Simulation summary

| formula | system | theory | remark | specific resistance of one spin channel alone (spin up) [fΩ m²] | specific resistance of one spin channel alone (spin down) [fΩ m²] |
|---|---|---|---|---|---|
| Co at the Σ5 (001) twist grain boundary in fcc Ir | substituting for Ir, 1.35 solute atoms per nm² | PBEsol + Landauer transport | the same calculation in r2SCAN missed its lab check on pure metals' clean boundaries; what a magnetic solute adds depends strongly on the functional; the functionals differ on the solute's moment; may not be converged | 1.26 | 1.22 |
| Co_Si substitutional defect at the (101) twin boundary of MnP-type NiSi | solute concentration per unit boundary area: 0.99 nm⁻² | PBEsol + Landauer transport | the same calculation in r2SCAN missed its lab check on pure metals' clean boundaries; a lower structure may exist; what a magnetic solute adds depends strongly on the functional; may not be converged | 4.44 | 4.68 |